Simulation summary

reactant complex for gas-phase abstraction from In(CH$_{3}$)$_{3}$ by atomic fluorine to give In(CH$_{2}$)(CH$_{3}$)$_{2}$ and HF, doublet state by ωB97M-V//ωB97X-D3(BJ) (remark: not checked against measurements) → enthalpy relative to the separated reactants at 298 K -262.5 kJ/mol
second activated complex formed as water breaks the Si–Ge bond of SiH$_{2}$(GeH$_{3}$)-GeH$_{3}$ (a cluster mimicking SiGe) in an aqueous medium, 2 further explicit waters, in pure water, direct path with no adduct; at this point: 2 H transfers by ωB97M-V/SMD//B3LYP-D4 → partial charge on the central Si from IAO population analysis 0.88 e, intrinsic atomic orbital (IAO) charge of the departing germanium -0.22 e
O interstitial near the interface of SiO$_{2}$ and Si$_{0.75}$Ge$_{0.25}$(001) strained to Si, Si$_{0.75}$Ge$_{0.25}$ side of interface 1, 0.1 Å in, coordinated by 2 Si when charged 0 and by 2 Si when charged -2 by DFT-r2SCAN (remark: one site in one model; its rebonding leaves an atom further out short of a bond; the same calculation in HSE06 missed its lab check) → defect effective U parameter centered on charge state -1 -2.58 eV
N substituting for O near the a-SiO$_{2}$/a-InGaZnO$_{4}$ interface, interface 1, depth 5.5 Å into a-SiO$_{2}$, 2 silicon neighbors by DFT-HSE06 (remark: one site in one model; a metastable level; this method missed its lab check; includes rebonding) → mass-weighted structural difference between the equilibrium geometries in charge states +1 and 0 15.1 amu^½ Å
β-Si3N4(0001) with 6.0 NH2 and 6.0 NH per nm², band of the antisymmetric N-H stretch of NH2 bonded to Hf (the lower in wavenumber of 2 such; one mode per cell) at the reacting site after the step N-HfCl2(NH2)* + NH3 → N-HfCl(NH2)2* + HCl (earlier: HfCl4 binds at N-H and loses Cl as HCl, then NH3 replaces the grafted group's Cl with NH2, releasing HCl), 1.5 nm² cell by DFT-PBEsol (remark: such values missed their lab check in r2SCAN+rVV10; the product may have lower forms) → harmonic wavenumber 3424 cm^-1
diffusion of cobalt along the Σ5 (310)[001] symmetrical tilt grain boundary in body-centered cubic niobium by DFT-r2SCAN (remark: this method missed its lab check; metastable, as the host can rebuild around the defect) → Q along [001] (formation + migration) 0.05 eV, Q along [1-30] (formation + migration) 0.05 eV, change in diffusion activation energy from bulk to boundary (direction of lowest activation energy) -2.03 eV, Q$_{gb}$,min − Q$_{bulk}$ + E$_{seg}$ -2.14 eV
diffusion of the interstitial O along the coincidence interface of Al-terminated θ-CuAl2(001) with TiN(001), near-coincidence 1:4 cell, rotated through 0°, TiN layer under 0.3% and 0.3% in-plane strain by DFT-PBEsol (remark: the same calculation in r2SCAN missed its lab check; an idealized interface) → E$_{m}$ along [010] 1.94 eV, E$_{m}$ along [-100] 1.94 eV, migration barrier along the easiest direction, referenced to bulk 0.76 eV, migration barrier in the easiest direction minus the bulk's, plus the segregation energy 0.44 eV
SiO$_{2}$ on the polar planes of SiC (4H polytype), Si atom (bonded to 1 N at 1.78 Å and 3 C at 1.91 to 1.94 Å; bonded to the added N; 1.3 Å into the 4H-SiC from the interface at the C face (000-1) of 4H-SiC) at a C dangling bond (backed by three Si) with N in place of the C (charge 0; 0.9 Å into the 4H-SiC from the interface at the C face (000-1) of 4H-SiC) in a stack by DFT-HSE06 (remark: one small model of the interface) → silicon partial atomic charge (IAO scheme, ground state) 1.15 e
vacancy on an O site with H incorporated, near the interface of Al$_{2}$O$_{3}$ on GaAs(001) with As termination, a-Al$_{2}$O$_{3}$, 1.8 Å from interface 1 = upper As-terminated GaAs(001) surface in contact with Al$_{2}$O$_{3}$ by DFT-HSE06 (remark: one site in one model; not checked against measurements) → energy gained by binding H, relative to interstitial H 4.4 Å into a-Al$_{2}$O$_{3}$, for E$_{F}$ at the GaAs valence-band edge 0.41 eV, H dissociation energy to an interstitial site 4.4 Å into a-Al$_{2}$O$_{3}$, midgap E$_{F}$ of GaAs (positive if bound) 0.11 eV, E$_{bind}$(H) referenced to H interstitial 4.4 Å deep in a-Al$_{2}$O$_{3}$, E$_{F}$ = E$_{C}$ of GaAs, positive for binding 0.11 eV
Pt at an Ta site in a-Ta$_{50}$C$_{25}$N$_{25}$, arithmetic mean over sites by DFT-r2SCAN (remark: not checked against measurements; a learned potential made the glass) → E$_{sub}$ with μ_Pt and μ_Ta set to the bulk elements 1.57 eV
hexagonal La2O3 (P-3m1), Hf on La's site next to a vacancy of La, charge +1, spin 1/2, about C1 symmetry, nucleus: La with 7 O at 2.28 to 2.80 Å, 4.0 Å from the atom with the most spin by r2SCAN on HSE06 geometries (remark: a lower, rearranged state exists) → net unpaired spin inside the atomic Voronoi polyhedron -0.001 electrons
rupture of the Si–N linkage upon OH⁻ attack on Si(NH$_{2}$)$_{3}$–NH$_{2}$ (a molecular model of silicon nitride) in aqueous media, 1 additional explicit water molecule(s), etchant 1 mol/L, associative pathway by ωB97M-V/SMD//B3LYP-D4 (remark: this method missed its lab check; in ωB97M-V/SMD it lies below a neighboring minimum, so is no barrier from that side; with so few waters the separated reactants lie too high, so the etchant seems too reactive) → ΔG‡(TS2, H transfer) measured from the separated reactants at 25 °C 33.4 kJ/mol
In-Ga-Zn oxide (amorphous, 1:3:6 metal atomic ratio), In atom (bonded to 5 O; 3.65 Å from the defect) at an O vacancy with one H 2.4 Å away (charge -1; as H on metal; the missing O was bonded to 2 In, 1 Ga and 1 Zn; the metals nearest to the vacant site are In at 1.7 Å, Ga at 1.9 Å, Zn at 2.3 Å, In at 2.6 Å and Zn at 3.4 Å) by DFT-r2SCAN (remark: not checked against measurements; a learned potential made the glass; it may ionize in a larger cell; metals trap two of the electrons, and in HSE06 such forms are almost never as stable as charge +1; without the cell's charged background, about 0.2 eV higher per unit of positive charge; with the core hole its sign may differ) → initial-state ΔBE(In 1s) vs. the In mean in the defect-free film -0.15 eV, initial-state In 1s core-level shift (CLS) from the same atom's binding energy in the pristine structure -0.10 eV
In-Zn-O in the amorphous phase (In:Zn at. ratio 1:5), O atom (neighbours Zn at 1.94 Å (which has 4 O), Zn at 1.95 Å (4 O), In at 2.11 Å (5 O); 3.9 Å from the defect) at an O vacancy (charge 0; the missing O was bonded to 1 In and 3 Zn; nearest metals Zn at 1.6 Å, Zn at 2.1 Å, Zn at 2.3 Å, In at 2.6 Å and Zn at 3.3 Å), 1 eV broadening applied, energy calibrant: measured ZnO peak by LAK with a full core hole on r2SCAN geometries (remark: not checked against measurements; a learned potential made the glass) → O K-edge XAS peak cross-section (1st of 3 peaks) 0.82 Mb, peak absorption cross section at the oxygen K edge (2nd peak out of 3) 0.80 Mb, O K-edge XANES peak cross-section (peak 3 of 3) 0.36 Mb
amorphous InGaZn$_{4}$O$_{7}$ with an amorphous HfO$_{2}$ overlayer, added N atom (bonded to 1 Ga at 1.87 Å, 2 Zn at 1.97 to 2.04 Å and 1 Hf at 2.08 Å; 0.9 Å into the amorphous InGaZn4O7 from the interface) at an O vacancy with added N (charge -1; 0.9 Å into the amorphous InGaZn4O7 from the interface) in a stack by HSE06 ΔSCF (remark: atoms' shifts narrowly missed their lab check; one small model of the interface) → N 1s peak position (binding energy, amorphous InGaZn$_{4}$O$_{7}$ VBM at zero, calibrated to one experimental peak) 393.54 eV
zinc-blende indium phosphide (F-43m), diffusion of interstitial N, path: the lowest for long-range travel, charge +1 by DFT-PBEsol (remark: a change of spin could lower the barrier) → migration energy 1.02 eV